Calculated properties

Q: What does r2SCAN+U+rVV10 give for FeThBr6 (space group C2/c, No. 15)?
A: The density-of-states mass m_d* for holes is 12 m_e, the 300 K effective density of valence-band states N_V is 9.9e+20 per cm³ and the energy offset ΔE to the next same-spin valence band is 0.27 eV.

Task: estimate the r2SCAN+rVV10 result for GdTeAt (space group Pmmn, No. 59).
Answer: density-of-states mass m_d* for holes 0.94 m_e, 300 K effective density of valence-band states N_V 2.3e+19 per cm³ and energy offset ΔE to the next same-spin valence band 0.00 eV

Task: estimate the r2SCAN+rVV10 result for YTaS4 (space group C2/c).
Answer: density-of-states mass m_d* for holes 1.7 m_e, 300 K effective density of valence-band states N_V 5.7e+19 per cm³ and energy spacing of the two uppermost valence bands 0.19 eV

Task: estimate the r2SCAN+rVV10 result for MgSbS2Cl (space group C2/m, No. 12).
Answer: density-of-states mass m_d* for holes 2.1 m_e, 300 K effective density of valence-band states N_V 7.5e+19 per cm³ and energy spacing of the two uppermost valence bands 0.15 eV

Task: estimate the r2SCAN+rVV10 result for ReTe2 (space group P-1, No. 2).
Answer: density-of-states mass m_d* for holes 1.8 m_e, 300 K effective density of valence-band states N_V 6.3e+19 per cm³ and energy spacing of the two uppermost valence bands 0.29 eV

Task: estimate the r2SCAN+rVV10 result for DyYS2Br2 (space group Pmm2, No. 25).
Answer: density-of-states mass m_d* for holes 1.3 m_e, 300 K effective density of valence-band states N_V 3.6e+19 per cm³ and energy spacing of the two uppermost valence bands 0.03 eV

Task: estimate the r2SCAN+rVV10 result for C10H6N4O5Zn (space group P-1, No. 2).
Answer: density-of-states mass m_d* for holes 8.3 m_e, 300 K effective density of valence-band states N_V 6e+20 per cm³ and energy spacing of the two uppermost valence bands 0.12 eV

Q: What does r2SCAN+rVV10 give for MgWO4 (space group C2/c, No. 15)?
A: The density-of-states mass m_d* for holes is 4.9 m_e, the 300 K effective density of valence-band states N_V is 2.7e+20 per cm³ and the energy spacing of the two uppermost valence bands is 0.00 eV.